Computed values

formula & system & functional & result \\
\hline
α-cristobalite SiO2(101) at a single-silanol coverage of 4.9 groups/nm² & etch step (*O)3Hf(OH) + HF(g) + H2O(g) → (*O)3HfF + H2O(g) + H2O(g) (HF replacing OH, with H2O as the proton's relay; Hf in place of the reacting Si atom), cell area 1.63 nm² & r2SCAN+rVV10 & outward surface dipole change per cell from before to after the step, with any gas-phase product removed -0.02 e Å \\
Si(100) (clean, p(2×2), buckled dimers) & etch step Br2(g) → 2 Br (each on 1 Si) (Br2 breaking its Br-Br bond), cell area 1.18 nm² & r2SCAN+rVV10 & change in the slab's outward dipole per simulation cell from the unreacted surface to the products before desorption -0.13 e Å \\